DFT results

Within PBEsol ΔSCF on r2SCAN geometries, the (Au_Si + H_i) complex in diamond cubic elemental silicon in No. 227 (charge -2, atom: Au with 1 H at 1.62 Å and 4 Si at 2.37 to 2.40 Å, part of the defect) (remark: such values missed their lab check, which had only other elements; the reference defect: the ground state's spin is unsure; one k-point can split like atoms by about 0.3 eV; the frozen core may make Au's shifts too large; less sure, as charge may have moved towards the hole) is found to have an Au 4f core-level binding energy shift relative to substitutional Au on the Si site in charge state -1 of 0.07 eV.
Interstitial Au in α-Al2O3 in R-3c (charge +1, atom: Au with 4 O at 2.03 to 2.61 Å, part of the defect) was studied in r2SCAN ΔSCF (remark: such values missed their lab check, which had only other elements; the frozen core may make Au's shifts too large), where its Au 4f core-level binding energy shift relative to substitutional Au on the Al site in charge state -2 equals 1.31 eV, its initial-state component of the Au 4f XPS chemical shift, referenced to gold substituting for aluminum in the -2 charge state equals 1.34 eV and its core-hole screening contribution to the Au 4f binding-energy shift with respect to substitutional Au_Al with charge -2 equals -0.03 eV.